Formula & Symmetry & Case & Functional & Remark & Result \\
\hline
β-Si3N4 & P63/m & C on N's site next to C on Si's site, charge +1, C1 symmetry, atom: the defect's C nearest to N, with 3 N and 1 C as neighbours & r2SCAN meta-GGA & the structure may be metastable in r2SCAN & Einstein frequency along the stiffest axis (all other atoms fixed) 850 1/cm; middle principal Einstein frequency of the atom with the rest of the lattice held fixed 762 1/cm; ν̃_E (softest axis, all other atoms fixed) 718 1/cm \\
HfZrO4 & Pc & interstitial Ga, an ordered alloy, in the lowest form on its migration path & r2SCAN meta-GGA & a rival form or path lies close; not checked against measurements & defect relaxation volume in charge state +1 at E$_{F}$ = E$_{VBM}$ 13.3 Å³; relaxation volume in charge state +1 with the Fermi level at the conduction band minimum 15.4 Å³ \\
monoclinic hafnium(IV) oxide & P2$_{1}$/c & silicon replacing hafnium neighboring carbon replacing oxygen, charge +1, spin 1/2, on the O site with 4 Hf at a mean 2.20 Å, about C1 symmetry, nucleus: Hf with 7 O at 2.01 to 2.37 Å, 3.37 Å from the atom with the most spin & HSE06 hybrid DFT & this charge is never the stable one; the isotropic part lacks core polarization & isotropic component of the ¹⁷⁷Hf hyperfine tensor 10.2 MHz; axial hyperfine constant b of hafnium-177 with A∥ = a + 2b 1.50 MHz \\
complexation equilibrium [SnF$_{5}$(H$_{2}$O)]⁻(aq) + F⁻(aq) ⇌ [SnF$_{6}$]²⁻(aq) + H$_{2}$O & - & - & r²SCAN-D4/SMD//B3LYP-D4 with no outer waters & the same calculation in ωB97M-V/SMD missed its lab check; the method's mean absolute error on like measurements is 8.8 log units & log10 of the complex formation constant at 25 °C 18.4 \\
the aqueous cleavage of the Si-O bond of SiF-O at a corner of the cube Si8O12, whose other corners bear H (a cluster model of SiO2) by water & - & 3 further explicit waters, in pure water, associative path & ωB97M-V/SMD//B3LYP-D4 & this method missed its lab check & Gibbs energy change ΔG for forming the prereaction complex from the separated reactants at 25 °C 25.0 kJ mol⁻¹; relative Gibbs energy of TS1 (Si-O formation, 25 °C, separated reactants taken as zero) 50.7 kJ mol⁻¹; free energy of intermediate 1 (adduct) at 25 °C with respect to the separated reactants 12.6 kJ mol⁻¹; G(INT2, adduct) − G(separated reactants) at 25 °C 25.1 kJ mol⁻¹; Gibbs energy ΔG at 25 °C of transition state 3 (silicon–oxygen bond cleavage accompanied by hydrogen transfer) referenced to infinitely separated reactants 63.3 kJ mol⁻¹; relative free energy of the product complex (PC) at 25 °C, with the sum of the isolated reactants set to zero 18.5 kJ mol⁻¹ \\
alpha-aluminum(III) oxide & R$\bar{3}$c & interstitial iridium, net spin 1 μB at charge +2 and 0 μB at charge +1 & DD-r²SCAN & - & E(2+/1+) - E$_{VBM}$ 5.74 eV; E$_{CBM}$ - E(2+/1+) 4.41 eV \\
wurtzite AlN & P63mc & Sn migration by the interstitial mechanism, path: the lowest for long-range travel within one plane, charge 0 & DFT (PBEsol) & depends on the cell's size; not checked against measurements & diffusion barrier 1.22 eV \\
quartz (silicon(IV) oxide) & P3$_{2}$21 & interstitial boron, charge +3, C2 symmetry, local vibrational mode: the 2nd highest of 4, in a phonon gap & HSE06 at r²SCAN's lattice & its lab check passed, but had no case like this & harmonic wavenumber 981 1/cm \\